First-principles data

* CuIrGeS4 in Imma, neutral H_i, supercell size: 28 atoms: mBEEF theoretical max. energy gap near E_F 0.565 eV, theoretical E_LUMO − E_HOMO 0.000 eV